Calculations on YNbO4 in #13 with PBE yield a mh* (harmonic average over directions) of 1.750 m0. Calculations on a (100)-oriented surface of t-ZrO2 (9.0 Å film) with LDA yield an E_vac − E_VBM of 5.46 eV. Calculations on In_Ge (next to 1 Ge and 3 Sn) in SnGeSi in #156 (1 in 8) with PBE yield a substitution energy of 0.61 eV. With PBEsol, we obtain for Nb4ZnAg2Al6Si3 in #25 an atomic volume of 15.5 Å3/atom. With HSE06@PBE, we obtain for a nanosheet of Mo3Se5S (remark: doubtful) an E_vac − E_VBM of 5.61 eV. Calculations on the (11-20) surface of Ga5P2As2Sb in R3m (4.1 Å film) with PBE+D3 yield an electron affinity of 3.78 eV. Calculations on Mg2Zn2CdO5 in Cm with LDA yield a formation energy from the elements of -1.95 eV per atom. Calculations on the (010) surface of HfTi3N2 in Amm2 (7.0 Å film) with PBE yield a calculated band gap Eg of 0.00 eV. With MACE-MPA-0 (machine-learned potential), we obtain for a (100)-oriented surface of VMnP in #129 (8.7 Å film) a surface energy of 1.93 J m-2. With HSE06@PBE, we obtain for ilmenite LiNbO3 a calculated band gap Eg of 5.84 eV. In experiments on LiNbO3 (R3c), the optical gap is 3.8 eV (single crystal, approximate, absorption edge at 330 nm). With MS2, we obtain for Te_I in CsICl2 in #166 (1 in 8) a net spin magnetisation per cell of 1 μ_B and a maximum local spin moment of 0.406 μ_B. With rVV10, we obtain for Ge_Ga in calcite-type GaBO3 (1 in 8) a net spin magnetisation per cell of 0.997 μ_B and a maximum local spin moment of 0.347 μ_B.